DFT results

compound  space group  theory  remark  E_form [eV/atom]
ZnCd2BeTe4  R3m  r2SCAN+SOC  -  -0.5
SrHfPd2  P4/mmm  r2SCAN+rVV10  -  -0.6
Al3Zr2Hf2  P6/mmm  BLYP  -  -0.4
Au2AgIn2Sn  P-4m2  PET-OMAD-S (machine-learned potential)  -  -0.1
MoNbZrN3  P6_322  MACE-MPA-0 (machine-learned potential)  -  -0.9
IrMo2Ti  F-43m  r2SCAN meta-GGA  -  -0.3
Pb5CdSe3Te3  P3m1  DFT (PBEsol)  -  -0.3
Cd2Pb2S3Te  R3m  DFT-LDA  doubtful: it includes the strain energy of another functional's geometry  -0.4
Al2GaPAs2  Imm2  HSE06 hybrid DFT  doubtful: it includes the strain energy of another functional's geometry  -0.6
In2AuAg  Fm-3m  HSE06 hybrid DFT  doubtful: it includes the strain energy of another functional's geometry  0.0
ordered Zr2Si0.5Sn0.5  I422  HSE06 hybrid DFT  doubtful: it includes the strain energy of another functional's geometry  -0.7
LaBiTiAlO6  R3  DFT (PBEsol)  -  -2.7
Na3ClBr2  P-3m1  DFT (PBEsol)  -  -1.7
Ga7P2As2Sb3  I-4m2  DFT (PBEsol)  -  -0.2
Zn3CaS2Se2  R3m  r2SCAN meta-GGA  -  -1.1
GaCd2NaSe4  I-42m  PET-MAD-S 1.6 (machine-learned potential)  -  -0.9
Au2SbTe  Amm2  HSE06 hybrid DFT  -  0.0
MoVN  P31m  PET-OMat-S (machine-learned potential)  -  -0.7
WMo2B2  P4/mbm  revTPSS  -  -0.4
La2Sr2O2S3  C2/m  DFT (PBEsol)  -  -2.6
Ga4B3As7  R3m  HSE06 hybrid DFT  doubtful: it includes the strain energy of another functional's geometry  -0.1
TlSnCl3  R-3  DFT-LDA  -  -1.1
CsScTe2  C2/c  DFT (PBEsol)  -  -1.1
Cr3V2  I4/mmm  r2SCAN meta-GGA  -  0.1
GaNi2Zn  P4/mmm  HSE06 hybrid DFT  doubtful: it relaxed to a cell whose proportions differ from the given one's by over 8%  -0.4
GaIn2As2Sb  Cm  r2SCAN meta-GGA  -  -0.3
AuMgBa  P-6m2  SG4  -  -0.4
Bi3O4I  P4/mmm  DFT-LDA  -  -1.4
Cd4SSeTe2  R3m  MACE-MPA-0 (machine-learned potential)  -  -0.5
SnSr4As  Cmcm  OFR2  -  -0.7
GaLaOSe2  Pbcm  r2SCAN meta-GGA  -  -2.0
ordered InAs0.625Sb0.375  R3m  r2SCAN+D3(BJ)-ATM  doubtful: it includes the strain energy of another functional's geometry  -0.3